Calculated properties

Formula & Space group & System & Functional & Result \\
\hline
InY$_2$AlN$_4$ & P3m1 & under biaxial strain of +1% in the (0001) plane, other dimensions fixed & DFT (PBEsol) & mean NN distance 2.097 Å; shortest bond length from In to its first coordination sphere 2.181 Å; d$_{max}$ from In to its first coordination shell 2.193 Å \\
RuCuHg$_2$ & P4/mmm & constrained to the CoCuHg$_2$ lattice & DFT (PBE) & mean NN distance 2.754 Å; mean distance between the ruthenium site and the 14 closest atoms 2.978 Å \\
Ti2WAl9 & P4/mmm & -2.4% uniaxial strain along [001], other dimensions held & DFT (PBEsol) & mean NN distance 2.727 Å; shortest bond length from Al to its first coordination sphere 2.703 Å; d$_{max}$ from Al to its first coordination shell 2.800 Å \\
WRe3O12 & Pmm2 & +1.6% uniaxial strain along [100], other dimensions held & rVV10 & mean NN distance 1.826 Å; shortest bond length from W to its first coordination sphere 1.713 Å; d$_{max}$ from W to its first coordination shell 1.999 Å \\
MnFePd3Ni3 & P-4m2 & +1% biaxial strain in the (001) plane, other dimensions held & DFT (PBEsol) & mean NN distance 2.562 Å; shortest bond length from Mn to its first coordination sphere 2.627 Å; d$_{max}$ from Mn to its first coordination shell 2.715 Å \\
CuIn & P3m1 & on the lattice of AgIn & DFT (PBEsol) & mean NN distance 2.671 Å; mean distance between the copper site and the 12 closest atoms 2.894 Å \\
Zr$_6$Al$_2$CO & C2/m & under biaxial strain of +2.4% in the (001) plane, other dimensions fixed & DFT (PBEsol) & mean NN distance 2.421 Å; shortest bond length from C to its first coordination sphere 2.284 Å; d$_{max}$ from C to its first coordination shell 2.309 Å \\
PtPd$_3$SiGe$_3$ & Pm & constrained to the PtNi$_3$SiGe$_3$ lattice & DFT (PBE) & mean NN distance 2.426 Å; mean distance between the palladium site and the 10 closest atoms 2.615 Å \\
Bi$_4$Te$_3$Se$_3$ & - & 2D form, both in-plane lattice constants changed by +1.5% & DFT (PBE) & mean NN distance 2.991 Å; thickness between the outermost atoms 7.329 Å; shortest bond length from Se to its first coordination sphere 2.882 Å; d$_{max}$ from Se to its first coordination shell 3.166 Å \\
Li$_2$SrGa$_2$ & I4/mmm & under biaxial strain of +3% in the (001) plane, other dimensions fixed & DFT (PBEsol) & mean NN distance 2.730 Å; d$_{max}$ from Ga to its first coordination shell 2.708 Å \\
LaYAl$_2$O$_6$ & R32 & under biaxial strain of +1% in the (0001) plane, other dimensions fixed & DFT (PBE) & mean NN distance 2.017 Å; shortest bond length from Y to its first coordination sphere 2.302 Å; d$_{max}$ from Y to its first coordination shell 2.302 Å \\
BaMnSb$_2$ & I4/mmm & uniaxial ε_[001] = +1.5%, ε$_⊥$ = 0 & DFT (PBEsol) & mean NN distance 3.007 Å; shortest bond length from Sb to its first coordination sphere 2.691 Å; d$_{max}$ from Sb to its first coordination shell 3.103 Å \\